Computed values

[mBEEF] Mg₂Ni₃B (space group R3̄m, #166), neutral interstitial boron, 24-atom cell: density of states within about 0.4 eV of the Fermi level = 0.379 states/eV per atom
[HISS] TiNiAl5 (space group P4/mmm), Ag substituting for Ni, 1 in 4: density of states within about 0.4 eV of the Fermi level = 0.350 states/eV per atom
[N12] Mo₂AsP (space group P6̄m2, #187), neutral phosphorus vacancy, 36-atom cell: density of states within about 0.4 eV of the Fermi level = 0.581 states/eV per atom
[GAM] Ca₂Co₄Ge₃P (space group P4mm, #99), neutral germanium antisite on the phosphorus site, 40-atom cell: density of states within about 0.4 eV of the Fermi level = 0.610 states/eV per atom, spin polarisation near the Fermi level = 6.57 %, net spin moment of the cell = 2.952 μB, largest spin moment on one atom = 0.413 μB
[DFT-LDA] Cu2Sb-type manganese aluminum germanide (space group P4/nmm, #129), indium incorporated on the germanium sublattice, 1 in 8: density of states within about 0.4 eV of the Fermi level = 0.448 states/eV per atom, spin polarisation near the Fermi level = 3.61 %, net spin moment of the cell = 17.53 μB, largest spin moment on one atom = 2.422 μB
[r2SCAN meta-GGA] MgTiZn₆ (space group P4/mmm, #123), cadmium incorporated on the magnesium sublattice, 1 in 4: density of states within about 0.4 eV of the Fermi level = 0.489 states/eV per atom
[HSE06 hybrid DFT] Mg₄Y₅Zn (space group P4/mmm, #123): density of states within about 0.4 eV of the Fermi level = 0.803 states/eV per atom, shear modulus (Hill average) = 28.97 GPa, Young's modulus (Hill average) = 71.85 GPa, elastic constant C11 = 69.34 GPa, elastic constant C12 = 32.90 GPa, elastic constant C13 = 38.01 GPa
[DFT-LDA] Ag₂Cu₂O₃ (space group Fddd, #70), arsenic incorporated on the oxygen sublattice (next to 4 Cu), 1 in 12: density of states within about 0.4 eV of the Fermi level = 0.305 states/eV per atom, net spin moment of the cell = 0.000 μB, largest spin moment on one atom = 0.000 μB
[r²SCAN+SOC] Y₈P₃Se₄S (space group R3̄m, #166), scandium incorporated on the yttrium sublattice (next to 2 P, 1 S and 3 Se), 1 in 16: density of states within about 0.4 eV of the Fermi level = 0.343 states/eV per atom
[r2SCAN meta-GGA] Ta₂Pd₉Ni (space group P4/mmm, #123), neutral nickel vacancy, 48-atom cell: density of states within about 0.4 eV of the Fermi level = 0.331 states/eV per atom, spin polarisation near the Fermi level = -25.90 %, largest spin moment on one atom = 1.300 μB
[vdW-DF-cx] Pd₃In (space group Pm3̄m, #221): density of states within about 0.4 eV of the Fermi level = 0.742 states/eV per atom
[SG4] Sc₅Te₃ (space group P6₃/mcm, #193): density of states within about 0.4 eV of the Fermi level = 0.887 states/eV per atom
[HSE06 hybrid DFT] ScMn4Al8 (space group I4/mmm), neutral Mn vacancy, 26-atom cell: density of states within about 0.4 eV of the Fermi level = 0.395 states/eV per atom
[HSE06 hybrid DFT] Cu3Au-type TiPt₃, palladium incorporated on the platinum sublattice, 1 in 24: density of states within about 0.4 eV of the Fermi level = 0.326 states/eV per atom
[r²SCAN+SOC] ScPd₂AgGa₂ (space group P3̄m1, #164), neutral palladium vacancy, 36-atom cell: density of states within about 0.4 eV of the Fermi level = 0.438 states/eV per atom
[DFT (PBEsol)] Zr5FeSb3 (space group P63/mcm): density of states within about 0.4 eV of the Fermi level = 0.723 states/eV per atom, spin polarisation near the Fermi level = -5.18 %, largest spin moment on one atom = 1.262 μB
[HSE06 hybrid DFT] Ca2AgTeO6 (space group P1), neutral Ag interstitial, 30-atom cell: density of states within about 0.4 eV of the Fermi level = 0.164 states/eV per atom
[r²SCAN+D3(BJ)] Nb₆RhAu (space group Pm3̄, #200): density of states within about 0.4 eV of the Fermi level = 0.951 states/eV per atom
[DFT (PBEsol)] FePt₂Ni (space group P4/mmm, #123), cobalt incorporated on the nickel sublattice, 1 in 8: density of states within about 0.4 eV of the Fermi level = 0.931 states/eV per atom, spin polarisation near the Fermi level = -49.40 %, net spin moment of the cell = 38.38 μB, largest spin moment on one atom = 3.166 μB
[r²SCAN+SOC] NbNi₂Al (space group P4/mmm, #123), gold incorporated on the nickel sublattice, 25% Au: density of states within about 0.4 eV of the Fermi level = 0.705 states/eV per atom
[optPBE-vdW] UNi₄Zn (space group F4̄3m, #216), cobalt incorporated on the nickel sublattice, 1 in 16: density of states within about 0.4 eV of the Fermi level = 1.522 states/eV per atom
[r²SCAN-L] Zr₂InSn (space group P4/mmm, #123): density of states within about 0.4 eV of the Fermi level = 0.551 states/eV per atom
[AM05] Ti₂Pt₉Zn (space group P4/mmm, #123): density of states within about 0.4 eV of the Fermi level = 0.520 states/eV per atom
[DFT-LDA] Sn₄Si₄CGe₇ (space group Pm, #6), neutral germanium vacancy (site 2 of 7), 32-atom cell: density of states within about 0.4 eV of the Fermi level = 0.257 states/eV per atom
[r²SCAN+SOC] Rh₃Pt₅ (space group C2, #5), neutral rhodium antisite on the platinum site (next to 4 Pt and 8 Rh), 32-atom cell: density of states within about 0.4 eV of the Fermi level = 1.462 states/eV per atom
[HSE06 hybrid DFT] Co₃Cu (space group P6̄m2, #187), aluminum incorporated on the cobalt sublattice (site 2 of 4), 4.17% Al (remark: doubtful: the cell isn't fully relaxed): density of states within about 0.4 eV of the Fermi level = 0.302 states/eV per atom, spin polarisation near the Fermi level = -24.56 %, net spin moment of the cell = 45.81 μB, largest spin moment on one atom = 2.198 μB
[BEEF-vdW] TaW3S5Te3 (space group Pm), neutral Te vacancy (site 1 of 3), 24-atom cell: density of states within about 0.4 eV of the Fermi level = 0.405 states/eV per atom
[optB88-vdW] TaPd2 (space group Immm): density of states within about 0.4 eV of the Fermi level = 0.586 states/eV per atom
[HSE06 hybrid DFT] NbAgIn₂ (space group P4/mmm, #123), neutral interstitial niobium, 32-atom cell: density of states within about 0.4 eV of the Fermi level = 0.302 states/eV per atom
[DFT (PBEsol)] Nb2Pd2Pt (space group Cmcm): density of states within about 0.4 eV of the Fermi level = 0.717 states/eV per atom, energy of mixing from Nb2Pt3 and Nb2Pd3 in the I4/mmm structure = 16.49 meV/atom
[r2SCAN meta-GGA] A15 niobium-tin, platinum incorporated on the tin sublattice, 1 in 8: density of states within about 0.4 eV of the Fermi level = 1.029 states/eV per atom
[GAM] Cs₂AuCdO (space group P1̄, #2): density of states within about 0.4 eV of the Fermi level = 0.204 states/eV per atom